Simulation summary

We ran LAK on r²SCAN geometries on an O atom (bonded to 3 In; 3.19 Å from the defect) at interstitial H (charge +1; as a hydroxyl; nearest metals Ga at 2.5 Å, In at 2.6 Å, Ga at 2.6 Å, In at 2.7 Å and In at 2.8 Å) in amorphous In-Ga-Zn oxide (In:Ga:Zn = 3:2:1) (remark: such values missed their lab check; a learned potential made the glass) and found that its electric quadrupole coupling constant C_Q of the O-17 nucleus is 4.58 MHz. When an O atom (of a hydroxyl; neighbours Zn at 1.96 Å (which has 4 O), Zn at 2.01 Å (4 O); H at 0.969 Å; 0.97 Å from the defect) at interstitial H (charge -1; as a hydroxyl; nearest metals Ga at 2.3 Å, Zn at 2.3 Å, Zn at 2.6 Å, Zn at 2.7 Å and Zn at 2.8 Å) in amorphous In-Ga-Zn oxide (In:Ga:Zn = 1:3:6) is calculated with HSE06 on r²SCAN geometries (remark: such values missed their lab check; a learned potential made the glass; metals trap two of the electrons, and in HSE06 such forms are almost never as stable as charge +1), the electric quadrupole coupling constant C_Q of the O-17 nucleus is -6.25 MHz and the quadrupole asymmetry parameter η is 0.49. We ran LAK on r²SCAN geometries on an O atom (bonded to 2 In and 1 Ga at 1.84 to 2.12 Å) in amorphous In-Ga oxide (In:Ga = 1:1) (defect-free, quenched sample 6) (remark: such values missed their lab check; a learned potential made the glass) and found that its electric quadrupole coupling constant C_Q of the O-17 nucleus is 4.71 MHz. We ran LAK on r²SCAN geometries on an O atom (bonded to 2 Ga and 2 Zn at 1.83 to 2.33 Å) in non-crystalline Ga-Zn oxide of metal composition Ga:Zn = 1:1 (defect-free, quenched sample 6) (remark: such values missed their lab check; a learned potential made the glass; the sign means little, as η is near 1) and found that its electric quadrupole coupling constant C_Q of the O-17 nucleus is -2.74 MHz. When an O atom (bonded to 4 In; 3.55 Å from the defect) at an O vacancy (charge +2; the missing O was bonded to 3 In and 1 Zn; nearest metals In at 2.2 Å, In at 2.4 Å, In at 2.4 Å, Zn at 2.9 Å and Ga at 3.5 Å) in a-InGaZnO (In:Ga:Zn = 2:1:1) is calculated with LAK on r²SCAN geometries (remark: such values missed their lab check; a learned potential made the glass; includes a lasting rearrangement of the glass), the electric quadrupole coupling constant C_Q of the O-17 nucleus is -1.91 MHz. We ran LAK on r²SCAN geometries on an O atom (bonded to 3 In; to 4 In without the defect; 3.32 Å from the defect) at interstitial H (charge -1; as a hydroxyl; nearest metals In at 2.6 Å, In at 3.0 Å, In at 3.0 Å, In at 3.3 Å and In at 3.3 Å) in non-crystalline In-Zn oxide of metal composition In:Zn = 5:1 (remark: such values missed their lab check; a learned potential made the glass; the structure isn't a minimum in HSE06; it may ionize in a larger cell; metals trap two of the electrons, and in HSE06 such forms are almost never as stable as charge +1; includes a lasting rearrangement of the glass) and found that its electric quadrupole coupling constant C_Q of the O-17 nucleus is -2.18 MHz. When an O atom (bonded to 2 In, 1 Ga and 1 Zn; 2.92 Å from the defect) at an O vacancy with one H 2.7 Å away (charge -1; as H on metal; the missing O was bonded to 3 In; the metals nearest to the vacant site are Ga at 1.6 Å, In at 2.1 Å, In at 2.1 Å, In at 2.2 Å and In at 3.9 Å) in amorphous In-Ga-Zn oxide (In:Ga:Zn = 10:1:1) is calculated with HSE06 on r²SCAN geometries (remark: such values missed their lab check; a learned potential made the glass; it may ionize in a larger cell; metals trap two of the electrons, and in HSE06 such forms are almost never as stable as charge +1), the electric quadrupole coupling constant C_Q of the O-17 nucleus is 2.70 MHz. When an O atom (bonded to 2 In, 1 Ga and 1 Zn at 1.85 to 2.58 Å) in a-InGaZnO (In:Ga:Zn = 2:1:2) (defect-free, quenched sample 6) is calculated with LAK on r²SCAN geometries (remark: such values missed their lab check; a learned potential made the glass), the electric quadrupole coupling constant C_Q of the O-17 nucleus is 3.44 MHz. When an O atom (bonded to 2 Ga and 1 Zn; 2.42 Å from the defect) at an O vacancy with one H 2.4 Å away (charge -1; as H on metal; the missing O was bonded to 2 Ga and 1 Zn; the metals nearest to the vacant site are Ga at 1.5 Å, Zn at 1.7 Å, Ga at 2.1 Å, Ga at 2.6 Å and Ga at 2.9 Å) in non-crystalline Ga-Zn oxide of metal composition Ga:Zn = 5:1 is calculated with r²SCAN (remark: such values missed their lab check; a learned potential made the glass; metals trap two of the electrons), the electric quadrupole coupling constant C_Q of the O-17 nucleus is 5.36 MHz and the quadrupole asymmetry parameter η is 0.35. When an O atom (neighbours In at 2.04 Å (which has 5 O), In at 2.08 Å (5 O), In at 2.11 Å (5 O); 2.85 Å from the defect) at an O vacancy with one H 3.6 Å away (charge -1; as H on metal; the missing O was bonded to 2 In and 1 Zn; the metals nearest to the vacant site are In at 1.6 Å, In at 2.1 Å, In at 2.2 Å, Zn at 2.6 Å and Zn at 3.1 Å) in a-InGaZnO (In:Ga:Zn = 3:1:1) is calculated with LAK on r²SCAN geometries (remark: such values missed their lab check; a learned potential made the glass; it may ionize in a larger cell; metals trap two of the electrons, and in HSE06 such forms are almost never as stable as charge +1), the electric quadrupole coupling constant C_Q of the O-17 nucleus is 4.50 MHz and the quadrupole asymmetry parameter η is 0.61. When an O atom (bonded to 2 Ga and 1 Zn; 2.77 Å from the defect) at an O vacancy (charge 0; the missing O was bonded to 2 Ga and 2 Zn; nearest metals Ga at 1.6 Å, Ga at 1.8 Å, Zn at 2.5 Å, Zn at 2.6 Å and Zn at 2.8 Å) in non-crystalline Ga-Zn oxide of metal composition Ga:Zn = 2:1 is calculated with LAK on r²SCAN geometries (remark: such values missed their lab check; a learned potential made the glass), the electric quadrupole coupling constant C_Q of the O-17 nucleus is -3.64 MHz. When an O atom (bonded to 2 In and 2 Zn; to 2 In and 1 Zn without the defect; 2.60 Å from the defect) at interstitial H (charge +1; as a hydroxyl; nearest metals Zn at 2.2 Å, In at 2.5 Å, Zn at 2.5 Å, In at 2.5 Å and In at 2.6 Å) in amorphous In-Ga-Zn oxide (In:Ga:Zn = 5:1:6) is calculated with r²SCAN (remark: such values missed their lab check; a learned potential made the glass), the electric quadrupole coupling constant C_Q of the O-17 nucleus is -2.39 MHz and the quadrupole asymmetry parameter η is 0.32. We ran HSE06 on r²SCAN geometries on an O atom (bonded to 3 In and 1 Ga; 2.87 Å from the defect) at an O vacancy (charge 0; the missing O was bonded to 1 In, 1 Ga and 1 Zn; nearest metals Zn at 1.5 Å, In at 1.6 Å, Ga at 2.6 Å, Ga at 3.3 Å and In at 3.7 Å) in amorphous phase of InGaZnO4 (3 K/ps quench) (remark: such values missed their lab check; a learned potential made the glass) and found that its electric quadrupole coupling constant C_Q of the O-17 nucleus is 1.69 MHz. We ran LAK on r²SCAN geometries on an O atom (bonded to 1 In and 2 Zn; 3.71 Å from the defect) at interstitial H (charge -1; as a hydroxyl; nearest metals Zn at 2.4 Å, In at 2.8 Å, In at 2.9 Å, In at 3.0 Å and In at 3.1 Å) in non-crystalline In-Zn oxide of metal composition In:Zn = 2:1 (remark: such values missed their lab check; a learned potential made the glass; metals trap two of the electrons, and in HSE06 such forms are almost never as stable as charge +1; the sign means little, as η is near 1) and found that its electric quadrupole coupling constant C_Q of the O-17 nucleus is 1.81 MHz. We ran LAK on r²SCAN geometries on an O atom (bonded to 3 In at 2.05 to 2.15 Å) in In2O3 in the amorphous phase (defect-free, quenched sample 6) (remark: such values missed their lab check; a learned potential made the glass) and found that its electric quadrupole coupling constant C_Q of the O-17 nucleus is 4.58 MHz. We ran HSE06 on r²SCAN geometries on an O atom (bonded to 3 Ga; 3.87 Å from the defect) at interstitial H (charge +1; as a hydroxyl; nearest metals Ga at 2.4 Å, Ga at 2.7 Å, Ga at 3.1 Å, Ga at 3.3 Å and Ga at 3.3 Å) in Ga2O3 in the amorphous phase (remark: such values missed their lab check; a learned potential made the glass) and found that its electric quadrupole coupling constant C_Q of the O-17 nucleus is 4.66 MHz.